gaseous Ga(OAc)2, name: bis(acetato)gallium / ωB97M-V without VV10//ωB97X-D3(BJ) (remark: not checked against measurements) / mean electronic polarisability at zero frequency: 13.4 Å3
gaseous Sr(C5Me5), name: (pentamethylcyclopentadienyl)strontium / ωB97M-V without VV10//ωB97X-D3(BJ) (remark: not checked against measurements) / mean electronic polarisability at zero frequency: 39.9 Å3
gaseous SnMe3Cl, name: chlorotrimethyltin / ωB97M-V without VV10//ωB97X-D3(BJ) (remark: not checked against measurements) / mean electronic polarisability at zero frequency: 13.8 Å3
gaseous BiMe3, name: trimethylbismuth / ωB97M-V without VV10//ωB97X-D3(BJ) (remark: not checked against measurements) / mean electronic polarisability at zero frequency: 13.6 Å3
gaseous SiI(OMe)3, name: iodotrimethoxysilane / ωB97M-V without VV10//ωB97X-D3(BJ) (remark: not checked against measurements) / mean electronic polarisability at zero frequency: 15.7 Å3
gaseous InCl2(AsH3), name: (arsine)dichloroindium / ωB97M-V without VV10//ωB97X-D3(BJ) (remark: not checked against measurements) / mean electronic polarisability at zero frequency: 16.0 Å3
gaseous Ru(C6H6)(C4H6), name: (benzene)(butadiene)ruthenium / ωB97M-V without VV10//ωB97X-D3(BJ) (remark: not checked against measurements) / mean electronic polarisability at zero frequency: 21.0 Å3
gaseous TiCl2(OH), name: dichloro(hydroxo)titanium / ωB97M-V without VV10//ωB97X-D3(BJ) (remark: not checked against measurements) / mean electronic polarisability at zero frequency: 9.96 Å3
gaseous WCl4, name: tungsten tetrachloride / ωB97M-V without VV10//ωB97X-D3(BJ) (remark: not checked against measurements) / mean electronic polarisability at zero frequency: 15.3 Å3
gaseous AlCl3(AsH3), name: (arsine)trichloroaluminium / ωB97M-V without VV10//ωB97X-D3(BJ) (remark: not checked against measurements) / mean electronic polarisability at zero frequency: 14.5 Å3
gaseous Sb(CF3)3, name: tris(trifluoromethyl)antimony / ωB97M-V without VV10//ωB97X-D3(BJ) (remark: not checked against measurements) / mean electronic polarisability at zero frequency: 13.0 Å3
gaseous SiCl(NH2)2, name: diamidochlorosilicon / ωB97M-V without VV10//ωB97X-D3(BJ) (remark: not checked against measurements) / mean electronic polarisability at zero frequency: 9.45 Å3
gaseous SnCl2(thf), name: dichloro(tetrahydrofuran)tin / ωB97M-V without VV10//ωB97X-D3(BJ) (remark: not checked against measurements) / mean electronic polarisability at zero frequency: 18.0 Å3
gaseous TiEtCl2, name: dichloro(ethyl)titanium / ωB97M-V without VV10//ωB97X-D3(BJ) (remark: not checked against measurements) / mean electronic polarisability at zero frequency: 13.2 Å3
gaseous Rh(CNMe), name: (methyl isocyanide)rhodium / ωB97M-V without VV10//ωB97X-D3(BJ) (remark: not checked against measurements) / mean electronic polarisability at zero frequency: 11.9 Å3
gaseous GeCl(OH)3, name: chlorotrihydroxygermane / ωB97M-V without VV10//ωB97X-D3(BJ) (remark: not checked against measurements) / mean electronic polarisability at zero frequency: 8.19 Å3